compound; symmetry; case; functional; remark; substitution energy E_sub [eV]
monoclinic silicon carbide (SiC); Cm; point defect B_Si (site 3 of 4), substituted fraction x = 1/16; WC; doubtful: it includes the strain energy of another functional's geometry; 1.62
rhombohedral IGZO (InGaZnO4); R3m; point defect Al_Ga, substituted fraction x = 1/4; RPBE; doubtful: it includes the strain energy of another functional's geometry; -2.66
rhombohedral GaAlN2; R3m; point defect Sn_Ga, substituted fraction x = 1/7; PBEsol+D3(BJ); doubtful: it includes the strain energy of another functional's geometry; 2.86
monoclinic BST50 (BaSrTi2O6); Cm; point defect Sc_Ti (site 1 of 2), substituted fraction x = 1/6; LAK; doubtful: it includes the strain energy of another functional's geometry; 1.56
In5AlN6; Cm; Sn substituting for In (site 4 of 5), 1 in 15; revTPSS; doubtful: it includes the strain energy of another functional's geometry; 0.10
cubic HfTaV4; F-43m; point defect Ti_Ta, substituted fraction x = 1/4; PET-OMAD-S (machine-learned potential); -; 0.44
Ga5AlSb6; P3m1; Pb substituting for Ga (site 4 of 5), 1 in 15; SCAN; doubtful: it includes the strain energy of another functional's geometry; 0.92
trigonal Co2Cu; P-3m1; point defect Zn_Co, substituted fraction x = 1/18; r²SCAN; doubtful: it includes the strain energy of another functional's geometry; 0.07
GaAlNP; R3m; Zn substituting for Ga, 1 in 7; PBE+D3(BJ); doubtful: it includes the strain energy of another functional's geometry; 0.37
trigonal ZrTiS3Se; P3m1; point defect As_Se, substituted fraction x = 1/4; rev-vdW-DF2; -; 1.81
rutile SnO2; P42/mnm; Ge substituting for Sn, 1 in 8; SevenNet-0 (machine-learned potential); -; 0.45
cubic Na3AsSe3; P2_13; point defect P_As, substituted fraction x = 1/4; PBE+D3; doubtful: it includes the strain energy of another functional's geometry; 0.10
orthorhombic GaAl5As6; Pmm2; point defect Ge_As (site 3 of 4), substituted fraction x = 1/24; r²SCAN; doubtful; 1.88
L12 NbCo3; Pm-3m; point defect Zr_Nb, substituted fraction x = 1/8; GGA-PBEsol; -; 0.10
orthorhombic IrWO5; Amm2; point defect Nb_W, substituted fraction x = 1/4; GGA-PBE; doubtful; -1.90
monoclinic Cd5S4Se; Cm; point defect Mn_Cd (site 3 of 5), substituted fraction x = 1/15; GGA-PBEsol; -; 0.43
LiAsSe2; C2/m; P substituting for As, 1 in 8; r²SCAN; -; 0.23
TiNb2MoN4; P-6m2; Bi substituting for Mo, 1 in 4; r²SCAN+rVV10; doubtful: it includes the strain energy of another functional's geometry; 6.60
HfZrTiN3; P3m1; V substituting for Hf, 1 in 4; PET-OMat-S (machine-learned potential); -; 1.73
monoclinic Ga3Al2Sb5; Cm; point defect Zn_Al (site 2 of 2), substituted fraction x = 1/6; GGA-PBEsol; doubtful: it includes the strain energy of another functional's geometry; 0.66
monoclinic InGa4As5; Cm; point defect C_As (site 2 of 5), substituted fraction x = 1/15; GGA-PBE; -; 2.39
TiTaW2Mo4; R-3m; Mn substituting for Ti, 1 in 4; r²SCAN; doubtful: it includes the strain energy of another functional's geometry; 1.43
rhombohedral Al2InGaO6; R3; point defect Zn_Ga, substituted fraction x = 1/4; SCAN; doubtful: it includes the strain energy of another functional's geometry; 3.01
cubic pyrochlore lead pyrotantalate; -; point defect F_O (4-fold site), substituted fraction x = 1/28; SevenNet-0 (machine-learned potential); -; -1.38